HSE gives trigonal ScPd2ZnGa2 (P-3m1) (remark: doubtful: it includes the strain energy of another functional's geometry) a ΔH_f of -0.7 eV atom⁻¹.